Calculated properties

BaSrMg5Ag5 in Pmmm; r²SCAN; mean distance from Ba to its 18 nearest neighbours: 3.681 Å